Computed values

With DFT-r2SCAN, we obtain for a (010) slab of potassium metatitanate in Cmce a surface energy per unit area of 0.25 J/m2. Calculations on a (10$\bar{1}$0) slab of calcium antimonide Ca$_{5}$Sb$_{3}$ in P6$_{3}$/mcm with DFT-r2SCAN yield a surface energy per unit area of 0.68 J/m2. Calculations on a (210) slab of titanium iridium platinum nitride Ti$_{7}$Ir$_{6}$Pt$_{3}$N$_{3}$ in Pm$\bar{3}$m with DFT-r2SCAN yield a surface energy per unit area of 2.42 J/m2. With r2SCAN+rVV10, we obtain for a (10$\bar{1}$3) slab of calcium magnesium selenide CaMg$_{2}$Se$_{3}$ in P$\bar{3}$m1 a surface energy per unit area of 0.64 J/m2. With DFT-r2SCAN, we obtain for a (101) slab of Mg$_{2}$Nb$_{5}$Ir$_{5}$Zn$_{3}$Sb$_{2}$ in Imm2 (remark: may be polar) a surface energy per unit area of 1.81 J/m2. Calculations on a (001) slab of calcium ruthenium germanide CaRu$_{2}$Ge$_{2}$ in I4/mmm with DFT-r2SCAN yield a surface energy per unit area of 1.10 J/m2. Calculations on the (10-14) MoBO3 surface in R-3c with r2SCAN+U yield a surface energy per unit area of 1.25 J/m2. With DFT-r2SCAN, we obtain for a (001) slab of Zr$_{18}$O$_{4}$N$_{17}$ in C2/m a surface energy per unit area of 0.23 J/m2. Calculations on the (110) surface of LaCuO3 in Pm-3m with r2SCAN+U+rVV10 (remark: may be polar) yield a surface energy per unit area of 2.13 J/m2. Calculations on the (10-17) surface of Hf2W3Re in R-3m with DFT-r2SCAN yield a surface energy per unit area of 3.42 J/m2. Calculations on a (111) slab of cobalt mononitride in F$\bar{4}$3m with DFT-r2SCAN yield a surface energy per unit area of 1.40 J/m2. With DFT-r2SCAN, we obtain for a (100) slab of B$_{4}$As$_{3}$P in Pmn2$_{1}$ a surface energy per unit area of 1.41 J/m2. Calculations on a (001) slab of beryllium telluride in P4$_{2}$/mnm with r2SCAN+rVV10 yield a surface energy per unit area of 0.49 J/m2. Calculations on a (116) slab of lutetium rhodium boride LuRh$_{2}$B$_{2}$ in I4/mmm with DFT-r2SCAN yield a surface energy per unit area of 1.87 J/m2. Calculations on the (0001) surface of Ca3Ge2 in R-3 with DFT-r2SCAN (remark: may be polar) yield a surface energy per unit area of 0.75 J/m2. With r2SCAN+rVV10, we obtain for a (001) slab of Hg$_{3}$Cd$_{8}$MoTe$_{8}$Se$_{4}$ in Cm a surface energy per unit area of 0.37 J/m2.